Simulation summary

## F-43m GaSb(110) on Pbcn CaB2O4(001)
r2SCAN+rVV10 results
ideal work of separation (W_sep): 0.330 J/m²
smallest cross-interface atomic separation: 1.99 angstrom
interface dipole: 1.33 eV

## Cmcm TiSi2(010) on Pm-3m Ca3SnO(100)
r2SCAN+rVV10 results
remark: this method failed a lab check: work of separation
ideal work of separation (W_sep): 1.58 J/m²